## amorphous SiO2 film surface with an areal OH density of 4.1/nm², reaction O-H* + Ru(EtCp)2 → O-Ru(EtCp)* + EtCpH (Ru(EtCp)2 = bis(ethylcyclopentadienyl)ruthenium) at a full inhibitor layer of bis(dimethylamino)dimethylsilane (bound by SiMe2(NMe2)2 + H* → SiC4H12N* + C2H7N; 2.1 per nm²), 1.45 nm² cell, gas at 10 Pa
transition-state theory on r2SCAN+rVV10 results
remark: not checked against measurements; one patch of a glass that a learned potential made; the slab has a lower form; with estimated vibrations
activation energy for reaction out of the adsorbed state from the Arrhenius equation at 250 °C: 3.05 eV
log10 of the first-order pre-exponential factor for reaction of the adsorbed species in s⁻¹ at 250 °C: 11.1
lg(k/s⁻¹) for the reaction starting from the adsorbed state, 250 °C: -18.3
log10 of the rate constant of the reverse reaction in s⁻¹ at 250 °C: 7.0
activation energy from the local Arrhenius slope for gaseous product desorption at 250 °C: 0.52 eV
log10 of the pre-exponential of the product desorption step in s⁻¹ at 250 °C: 17.7

## a-In-Zn-O (cation ratio In:Zn = 2:1), In atom (neighbours O at 2.05, 2.12, 2.18, 2.29, 2.31 and 2.54 Å; nearest metal In at 3.23 Å; 4.47 Å from the defect) at an O vacancy (charge +1; the missing O was bonded to 4 In; nearest metals In at 1.7 Å, In at 2.4 Å, In at 2.5 Å, In at 2.8 Å and Zn at 3.6 Å)
HSE06 on r2SCAN geometries results
remark: not checked against measurements; a learned potential made the glass; it may ionize in a larger cell; this method's Ga and In couplings were 30 to 70% too small in two measured radicals; the isotropic part lacks core polarization; this form is never the stable one in HSE06
A_iso(¹¹⁵In): 61.2 MHz
weakest principal hyperfine coupling to the indium-115 nucleus: 59.8 MHz
¹¹⁵In hyperfine coupling tensor principal component (intermediate in magnitude): 60.2 MHz
largest-magnitude principal value of the ¹¹⁵In hyperfine tensor: 63.7 MHz

## one additional F atom incorporated in an amorphous Ru50Ta50 matrix, in one cell, at the most stable site, with nearby atoms Ta 2.15, Ta 2.16, Ru 2.28, Ta 2.28, Ta 2.68 Å away, without zero-point energy
r²SCAN results
remark: not checked against measurements; a learned potential made the glass
energy change per atom on dissolving from F2 gas into the most stable site: -2.01 eV

## (2×1)-reconstructed Si(100) surface with one Si–NH2 and one Si–H per dimer, all Si–NH2 on the same side of the row, C atom (bonded to H and 2 C; one of 3 alike) of intact adsorbed MgCp2, coverage 0.85 per nm²
HSE06 ΔSCF on r2SCAN+rVV10 geometries results
remark: its lab check passed, but had no case like this; partly dissociated, with a bond stretched by over 18%
binding energy Eb of the carbon 1s level with respect to the vacuum level of the surface without adsorbates (calibrated to one measured line): 287.15 eV

## C at the coincidence interface of Cu(111) with N-terminated wurtzite AlN(000-1), one solute atom per 0.72 nm², matched at 13:9 surface cells, rotated by 13.9°, AlN strained by -2.2% and -2.2%
PBEsol results
remark: the same calculation in r2SCAN missed its lab check; an idealized interface, with no sites tried inside the AlN; the conductor would break within itself first; the fracture surfaces are metastable
effect of solute on work of separation, per solute atom, Rice-Wang (positive = cohesion-enhancing, negative = embrittling), Cu-side fracture surface carrying the solute: -0.91 eV

## a shorted capacitor of wurtzite AlN (0001) between Zr(0001) electrodes, 8 cation planes thick, hcp Zr strained to fit the film, single domain
r2SCAN+rVV10 results
remark: not checked against measurements; an electrode reconstructed; an interface reacted
polarization along the film normal for the mid-film geometry at zero electric field, with respect to the layered hexagonal structure: 136.4 μC/cm2
D-field in the middle of the film: 137.7 μC/cm2
εzz at the film center (relative to bulk at the same in-plane lattice): 0.1 %

## Ti(NMe2)4 adsorbed on bare RuAl(110), coverage 1.00 per nm², intact
vdW-DF2 results
shortest bond from adsorbate N to surface Ru: 2.31 angstrom

## 4H-silicon carbide, B_{C}-O_{C}, 4H polytype, charge 0, spin 1/2, on the hexagonal site of C and the quasi-cubic site of C, about Cs symmetry, nucleus: Si with 4 C at 1.86 to 1.89 Å, 2.9 Å from the atom with the most spin, mean of 2 alike
HSE06 results
remark: the isotropic part lacks core polarization
²⁹Si a_iso: -41.2 MHz
²⁹Si anisotropic hyperfine parameter b (with A∥ = a + 2b): -1.99 MHz

## an isolated pair of neutral N and Sb atoms, lowest electronic state found, classical scattering by the repulsive part of the potential, by centre-of-mass energy
scalar-relativistic CCSD(T) results
remark: not checked against measurements
momentum-transfer cross section at 100 eV: 3.06 Å²
momentum-transfer cross section at 300 eV: 1.75 Å²
momentum-transfer cross section at 1000 eV: 0.847 Å²
momentum-transfer cross section at 3000 eV: 0.375 Å²

## silver at the Σ5 (210)[001] symmetric tilt grain boundary in bcc molybdenum, one solute atom per 0.89 nm²
r²SCAN results
remark: not checked against measurements
free-surface segregation energy, ΔE_seg^FS, relative to substitutional solute in bulk Mo, with the solute where cleavage leaves it (negative = segregation favored): -1.59 eV

## low-density amorphous structure of InGaZnO4 at 4.75 grams per cubic centimetre, Ga atom (bonded to 4 O; 4.00 Å from the defect) at an O vacancy (charge 0; the missing O was bonded to 3 In; nearest metals In at 1.8 Å, In at 1.9 Å, In at 2.3 Å, Ga at 3.2 Å and Zn at 3.6 Å)
r²SCAN results
remark: not checked against measurements; a learned potential made the glass; with the core hole its sign may differ
Ga 1s binding energy shift in the initial-state approximation, relative to the Ga mean in the pristine film: 0.20 eV
initial-state Ga 1s core-level binding energy shift relative to the same atom in the defect-free structure: 0.07 eV

## gas-phase reaction e + CoCl2(OH2) → CoCl(OH2) + Cl⁺ + 2e
CCSD(T)//ωB97X-D3(BJ) results
remark: not checked against measurements
thermochemical threshold Eth(0 K): 16.70 eV

## F atom loss from gaseous OsOF3 to form OsOF2
PBE0-D3(BJ)//ωB97X-D3(BJ) results
remark: not checked against measurements
bond cleavage energy at 0 K: 3.58 eV

## layered hexagonal (held flat) ZnO with Sr on 8.33% of the cation sites, stress-free, one quasi-random Zn44Sr4O48 cell
LDA results
remark: not checked against measurements
energy relative to the wurtzite phase: 128.7 meV per formula unit

## interstitial hydrogen in amorphous indium gallium oxide (In:Ga = 1:5)
HISS results
remark: a learned potential made the glass; not checked against measurements
standard deviation σ over samples of the transition energy level ε(+1/-1), based on the energetically preferred site of each charge state, with q = -1 limited to hydride geometries: 0.19 eV
std. dev. over samples of the +1/-1 transition energy level, most stable site for each charge: 0.21 eV

## the aqueous cleavage of the Si-N bond of Si(NH2)2-NH in the ring Si(NH2)2NH(SiH2NH) (a cluster model of silicon nitride) by acid hydrolysis with H3O⁺, 3 further explicit waters, etchant at 1 mol/L, associative path
ωB97M-V/C-PCM//B3LYP-D4 results
remark: this method missed its lab check; the change with temperature is unreliable; probably overstates the barrier, as another protonated group would leave first; ωB97M-V's Si-N barriers are far below those from measured etch rates
log10 of the reaction rate per bond in 1/s from the Eyring equation at 80 °C with 1 M etchant: 9.6
log10 of the reaction rate per bond in 1/s from the Eyring equation at 160 °C with 1 M etchant: 9.4